Q: What does r²SCAN+rVV10 give for CaTiO3 in its perovskite form (Pm phase, (001) thin film with -2% in-plane biaxial strain) (remark: not checked against measurements)?
A: The mean bond length of Ca is 2.433 Å, the shortest bond of Ca is 2.278 Å, the effective coordination number of Ca is 7.5, the largest displacement of Ca from its ideal site is 0.30 Å, the mean bond length of Ti is 1.933 Å and the shortest bond of Ti is 1.887 Å.